Compound	Symmetry	Method	per-atom electron population of the occupied As(4s) states	Occupied As 4s band center relative to the Fermi level [eV]	per-atom electron population of the occupied As(4p) states	Occupied As 4p band center relative to the Fermi level [eV]	per-atom electron population of the occupied P(3p) states	Occupied P 3p band center relative to the Fermi level [eV]
CaAsP2	P-1	r2SCAN	1.7	-11.05	3.8	-3.35	3.7	-4.24